DFT results

N3 Sr1 W1 in C2/m; r2SCAN; heat capacity per unit mass at constant volume and 298 K: 0.296 kJ/(kg K)